Computed values

Compound & Space group & System & Method & Remark & Result \\
\hline
amorphous SiO2 with 4.1 OH per nm² & - & MoO2Cl2 adsorbed on a full inhibitor layer of bis(dimethylamino)dimethylsilane (bound by SiMe2(NMe2)2 + H* → SiC4H12N* + C2H7N; 2.1 per nm²), less one molecule per cell,, 1.45 nm² cell & r²SCAN+rVV10 & a better pose may have been missed; one patch of a glass that a learned potential made; the reference layer relaxed to a lower form; the slab has a lower form & d(Mo_mol···N_inh), shortest 2.38 angstrom; height of the precursor Mo atom above the topmost heavy atom of the undisturbed layer 1.6 angstrom; net QTAIM (Bader) charge of the adsorbed species -0.19 e \\
clean Co(0001) & - & O atom (bonded to O, and to Co of the surface) of intact adsorbed O2, coverage 1.19 per nm² & PBEsol ΔSCF on r²SCAN+rVV10 geometries & not checked against measurements; at best metastable, as a reacted form is lower & work-function-corrected O 1s binding energy shift vs. O with 2 bonded H neighbours in H$_{2}$O vapour (Φ of the adsorbate-free surface added) -4.59 eV \\
BH$_{3}$ on Ru(0001) bearing a (2×2) quarter layer of O at hcp sites & - & coverage 0.99 per nm², intact & RPBE & not checked against measurements; at best metastable, as a reacted form is lower in r2SCAN+rVV10 & adsorption energy with respect to 1/2 B$_{2}$H$_{6}$(g) -0.65 eV \\
bare Mo(110) & - & reaction CF3C2H4SH → C3H4F3S* + H* (by C-H scission), 1.12 nm² cell & r²SCAN+rVV10 & not checked against measurements & reaction energy from the separated reactants to the adsorbed products, with the surface annealed -2.40 eV \\
bare GaAs(110) & - & reaction Zn(CH3)2(g) → ZnCH3* + CH3* (dissociative adsorption; ZnCH3 goes to the As atom and CH3 to the Ga atom) at two top atoms that surface each other across a trough (bare Ga and bare As), 1.35 nm² cell & rev-vdW-DF2//r²SCAN+rVV10 & r2SCAN+rVV10 missed its lab check on barriers & activation barrier relative to the adsorbed state 0.09 eV; transition state energy with respect to the isolated reactants -0.38 eV; backward reaction barrier 0.25 eV; overall activation energy, largest rise from any state to a later one 0.09 eV \\
gaseous SnOI2 & - & name: diiodooxotin & ωB97M-V//ωB97X-D3(BJ) & not checked against measurements; spin-contaminated; probably a little low, as the bonds to iodine come out too short & vertical photodetachment energy of the anion 3.81 eV \\
one Ni atom on suspended single-layer 1H-WS$_{2}$ with a pair of neighbouring V_S in the upper face & - & - & RPBE on r²SCAN+rVV10 geometries & the same calculation in r2SCAN+rVV10 missed its lab check & adsorption energy at the most stable site, relative to the isolated atom (positive = bound) 3.65 eV; ΔE$_{TS}$ for atom permeation, referenced to the gas-phase atom 0.26 eV; energy of the lowest-energy site referenced to the adatom on the pristine sheet -1.27 eV; saddle-point energy for permeation through the sheet, relative to an adatom on the pristine sheet 2.63 eV \\
amorphous InGaZnO4 of low density (5.24 g/cm³) & - & Zn atom (bonded to 3 O; 3.87 Å from the defect) at interstitial H (charge -1; as H on metal; nearest metals Zn at 1.6 Å, Zn at 1.8 Å, Zn at 3.3 Å, Ga at 3.4 Å and Ga at 3.7 Å) & DFT-r2SCAN & such values missed their lab check; a learned potential made the glass; usually not the lowest form at this charge & C_Q(⁶⁷Zn) 47.1 MHz; electric-field-gradient (EFG) asymmetry η 0.49 \\
H-terminated Si(001)-(2×1) except at the reaction site & - & reaction SiH2Cl2(g) → SiHCl2* + H* (dissociative adsorption) at neighbouring atoms of two dimers in one row (bare Si and bare Si), 2.36 nm² cell & r²SCAN+rVV10 & this method missed its lab check on barriers; a barrierless path may exist & activation barrier relative to the adsorbed state 0.12 eV; transition state energy with respect to the isolated reactants -0.26 eV; backward reaction barrier 2.33 eV; overall activation energy, largest rise from any state to a later one 0.12 eV \\
dissociative electron attachment to gas-phase SiHFBr yielding SiHBr⁻ + F & - & - & r²SCAN-D4//ωB97X-D3(BJ) & not checked against measurements & thermochemical onset at 0 K 3.85 eV \\
gaseous MgBr(OH) & - & name: bromo(hydroxo)magnesium & ωB97X-D3(BJ) & - & E$_{ZPE}$ 0.356 eV; minimum harmonic frequency ω$_{min}$ 82 1/cm; highest harmonic frequency ω$_{max}$ 4090 1/cm \\
SiO2 on Si(001) (model 4) & - & Si dangling bond (backed by three Si, a model of the Pb1 centre) near the interface, 0.8 Å into the Si from interface 2 & HISS & one site in one model; shallow levels aren't counted & stable charge state q for E$_{F}$ = E$_{V}$ (Si) 1 e; equilibrium charge state at E$_{F}$ = E$_{C}$ in Si -1 e \\
H/NiSi(010) (coverage 28.3 atoms nm⁻², clean starting surface, Pnma cell with b shortest) & - & reaction H(g) → H(surface), 1.13 nm² cell & rev-vdW-DF2//r²SCAN+rVV10 & not checked against measurements; a rebuilt layer, which a real surface needn't reach; the starting surface has a lower form & mean energy change of the reaction on going from zero to this coverage -2.51 eV \\
polar o-phase (Pca21) HfO$_{2}$ (101) film with 8 layers of metal ions and vacuum on both sides & - & polar axis c, with 1 HF taken up on each face per 36 Å² cell & r²SCAN+rVV10 & not checked against measurements & Δd_7,8/d$_{bulk}$ (cation layers counted from the positive-polarization face) -7.2 % \\
amorphous gallium zinc oxide (1:5 Ga:Zn) with one O replaced by F & - & at an O site originally bonded to Zn at 1.88 Å, Zn at 1.90 Å, Ga at 1.98 Å & DD-PBE0 & a learned potential made the glass; not checked against measurements; one site in one model & energy change on filling the oxygen vacancy from ½F$_{2}$ (charge 0 before and +1 after, Fermi level at the conduction band edge, negative if favourable) -3.67 eV; energy change on filling the oxygen vacancy from ½F$_{2}$ (charge +2 before and +1 after, Fermi level at the conduction band edge, negative if favourable) -5.23 eV \\
4H-silicon carbide & P6$_{3}$mc & boron on the carbon site, 4H polytype, charge +1, spin 1, on the quasi-cubic site of C, about Cs symmetry, nucleus: Si with 4 C at 1.88 to 1.90 Å, 3.21 Å from the atom with the most spin & r²SCAN on HSE06 geometries & the ground state is unsure; the isotropic part lacks core polarization & isotropic hyperfine constant a(²⁹Si) 4.47 MHz; anisotropic ²⁹Si hyperfine constant b (A∥ = a + 2b) 0.55 MHz \\